Simulation summary

Sr2CaTi3O9 (No. 123) by r2SCAN → formation energy per atom -3.44 eV/atom
La12Co6Ge (Im-3) by r2SCAN → formation energy per atom -0.08 eV/atom